Calculated properties

With HSE06, we obtain for a Si_Sb center in orthorhombic ordered KLi2As0.5Sb0.5 (space group No. 25) (substituted fraction x = 1/4) a calculated energy gap between occupied and unoccupied states of 0.620 eV, a net spin magnetic moment per cell of 0.999 Bohr magnetons and a highest spin magnetic moment among all atomic sites of 0.185 Bohr magnetons.

Calculations on an As_Sn^0 center in monoclinic ordered CdSnAs0.5Sb1.5 (space group No. 5) (supercell size: 32 atoms) with r2SCAN yield a calculated energy gap between occupied and unoccupied states of 0.000 eV.